DFT results

When a surface Ti atom (bonded to 8 Si, and to N of the adsorbate; 0.1 Å above the adsorbate-free surface's top heavy atom) beside intact adsorbed NMe3 on bare C54-TiSi2(001) (coverage 0.64 per nm²) is calculated with r2SCAN ΔSCF on r2SCAN+rVV10 geometries (remark: its lab check passed, but had no case like this; the thin slab distorts; the surface is metastable, as it has a lower form; its calibration, in a metal, may not carry over), the core-level Ti 2p3/2 binding energy (from the Fermi level, calibrated to one measured line) is 454.10 eV.

When a surface Ti atom (bonded to 5 N, and to F of the adsorbate; level with the adsorbate-free surface's top heavy atom; Ti-N 2.08 to 2.18 Å, Ti-adsorbate F 2.07 Å; one of 2 alike) beside intact adsorbed WF6 on bare TiN(100) (coverage 0.86 per nm²) is calculated with PBEsol ΔSCF on r2SCAN+rVV10 geometries (remark: its lab check passed, but had no case like this; its calibration, in a metal, may not carry over), the core-level Ti 2p3/2 binding energy (from the Fermi level, calibrated to one measured line) is 454.84 eV.

We ran LAK ΔSCF on r2SCAN geometries on a Ti atom (bonded to 3 O at 1.85 to 2.14 Å and 4 N at 2.20 to 2.42 Å; 0.6 Å outside the electrode's outer plane) in a stack of O-enriched TiN(001)/monoclinic HfO₂(010)/TiN(001) heterostructure (O excess of 7.5 nm⁻²) (remark: atoms' shifts narrowly missed their lab check; one small model of the interface) and found that its core-level Ti 2p3/2 binding energy (from the Fermi level, calibrated to one measured line) is 456.57 eV and its core-level Ti 2p binding-energy shift (relative to the mean line inside the electrode) is 1.55 eV.